Simulation summary

formula, symmetry, system, theory, 50% quantile of the κ_L-weighted phonon frequency distribution [cm^-1], 90% quantile of the κ_L-weighted phonon frequency distribution [cm^-1]
AlMnLa₃S₇, P6₃, at 600 kelvin, r2SCAN meta-GGA, 37, 92
Ga₂BaSe₂S₂, Cccm, at 600 kelvin, r2SCAN+rVV10, 39, 151
AlCoLa₂O₆, R3̄, at 300 kelvin, r2SCAN+U, 112, 369
Mg3N2, P63/mmc, at 300 K, r2SCAN meta-GGA, 120, 330
PbYCuS3, Pnma, at 300 K, r2SCAN meta-GGA, 82, 157
SnMn₂CaO₆, R3, at 600 kelvin, r2SCAN+U, 68, 173
Ca₃SrSe₄, Cmmm, at 600 kelvin, r2SCAN+rVV10, 60, 126
FeAsP, Pmn21, at 300 K, r2SCAN meta-GGA, 130, 267
Tl4ThTe4, C2/m, at 300 K, r2SCAN+rVV10, 15, 87
RuFeMg₂O₆, R3, at 300 kelvin, r2SCAN+U, 83, 170
SnTeSe₄, P2/m, at 300 kelvin, r2SCAN+rVV10, 36, 100
ZnSrO₂, Pnma, at 600 kelvin, r2SCAN meta-GGA, 68, 207
NbCsO₃, P2₁/c, at 300 kelvin, r2SCAN meta-GGA, 45, 381
AlZnON, Pca2₁, at 300 kelvin, r2SCAN meta-GGA, 80, 305
carlfriesite (CaTe₃O₈), -, at 300 kelvin, r2SCAN meta-GGA, 53, 184
LaPS₄, I4₁/acd, at 300 kelvin, r2SCAN+rVV10, 29, 63